DFT results

Ag1 S1 Y2 (Cmcm) by r²SCAN -> enthalpy of formation -1.29 eV per atom
Cu6 I1 Lu1 O8 (Fm-3m) by r2SCAN+U -> highest magnetic moment on any atom 0.52 μ_B, spontaneous magnetization 0.24 T, Fermi-level spin polarization magnitude 100 %, energetic preference for ferromagnetism over the lowest-lying alternative ordering 10 meV per magnetic atom
tetragonal BaNi2As2 (I4/mmm) by r2SCAN+rVV10 -> total magnetic moment per atom 0.00 Bohr magnetons per atom
Ho1 Ir1 Si3 (I4mm) by r²SCAN -> atomic volume 16.9 Å³/atom
F1 O2 Rb1 Se1 (P2_1/m) by r2SCAN+rVV10 -> modulus of elasticity in shear 10 GPa, Young's modulus E 26 GPa
CdIn4As4Se (R3m) by r2SCAN+rVV10 -> lattice thermal conductivity along the a axis at room temperature from the Boltzmann transport equation with r2SCAN 10.82 W/(m K), component of the lattice thermal conductivity tensor along b at room temperature (DFT-r2SCAN, BTE) 10.82 W/(m K), c-axis lattice thermal conductivity at room temperature from the Boltzmann transport equation with r2SCAN 8.18 W/(m K), phonon mean free path at 50% cumulative lattice thermal conductivity at room temperature (BTE, r2SCAN) 178.6 nm, mean κ_lat at room temperature with no phonon–isotope scattering (r2SCAN phonon BTE) 10.01 W/(m K), r2SCAN BTE 4ph share of heat-carrying phonon scattering at room temperature 22.5 %
Cr4 Pb1 S8 (F-43m) by r2SCAN, Reuss's bound at 300 K -> r2SCAN-calculated K_Reuss at room temperature 57.4 GPa
Fe3 Ge1 Zr2 (P6_3/mmc), (11-23)-oriented surface by r²SCAN -> γ_surf 2.27 J m-2
Na3 O4 Sb1 (P2/c) by HSE -> theoretical electronic band gap 4.21 eV
Mo3 N4 Ti1 (Pm-3m) by r²SCAN -> mean absorption cross section per unit volume of a small sphere in water at wavelengths from 400 to 700 nm 19.4 μm² per μm³
NbRu5 (Cmmm) by r²SCAN -> density ρ 11.60 g/cm3, energy relative to competing phases 76 meV atom⁻¹, cohesion energy 6.37 eV per atom, density of states at the Fermi level 0.96 per eV per atom
O8 Ta3 V1 (Cm) by r²SCAN -> density ρ 7.64 g/cm3, energy relative to competing phases 92 meV atom⁻¹, cohesion energy 7.13 eV per atom, density of states at the Fermi level 0.07 per eV per atom
Cr1 Fe3 O16 V4 (P2/m) by r2SCAN+U -> density ρ 3.97 g/cm3, energy relative to competing phases 4 meV atom⁻¹
InPO4 (Pnma) by HSE -> total (electronic + ionic) dielectric constant 9.4
Tb6Ni2Hg (Immm), (100) surface, no spin by r²SCAN -> electron work function 2.91 eV
Bi1 Te3 Y4 (R-3m) by r2SCAN+D4 -> width of the transparency window above the lowest plasmon 0.00 eV, bandwidth of hyperbolic dispersion 0.00 eV, C* value in CIELAB colour space 3, L* 57, CIELAB a* -2, b* -1